| crystal | system | theory | remark | energy change on moving Ca from the film's middle to the site, negative if favorable [eV per Ca] |
|---|---|---|---|---|
| slab model of the tetragonal ZrO$_2$ (101) surface (P42/nmc, free-standing, 6 cation layers) | orientation given for a 3.6 × 3.6 × 5.2 Å bulk cell, uncapped, calcium doping in the second cation plane, 1 Ca in place of Zr with 1 oxygen vacancy per 45 Å² cell | r2SCAN on r2SCAN+rVV10 geometries | the same calculation in r2SCAN+rVV10 missed its lab check; the doped film is only metastable with the dopants in the middle; includes a rearrangement of a face with the dopants in the middle | -0.819 |